Formula & Case & Method & Remark & Neutral HfBr removal energy at frozen geometry [eV] \\
\hline
hydroxylated monoclinic HfO2(001), with 7.6 bridging OH per nm², then modified (OH replaced by Br: 5.7 per nm²) & recoil ejection of HfBr from the surface, kick along the outward surface normal applied to HfBr as a unit, bridging ligands included, 4 Hf-O, 1 Hf-Br and 1 Br-Hf surface bonds, Hf 2.67 Å beneath the topmost atom, 1.06 nm² supercell, T = 0 K & RPBE on r2SCAN geometries & not checked against measurements & 16.21 \\